[HSE06 hybrid DFT] ZrSnO3 (No. 38), under biaxial strain of +0.5% in the (010) plane: longest distance from O to its first shell of neighbours = 2.265 Å, strain normal to the (010) plane = -0.377 %
[HSE06+D3] Ga3Se2S (No. 156), under biaxial strain of +0.75% in the (0001) plane (remark: doubtful: the cell may not be fully relaxed): computed smallest direct gap = 1.709 eV, hole mass (harmonic mean over directions) = 0.385 m_e, energy relative to the unstrained cell = 1.373 meV/atom, mean in-plane stress, positive in tension = 0.811 GPa
[BEEF-vdW] Al4Cu2WNb (No. 5): density of states within about 0.4 eV of the Fermi level = 0.603 states/eV per atom
[HSE06+D3(BJ)] Mo4S6TeSe (No. 1): computed smallest direct gap = 1.930 eV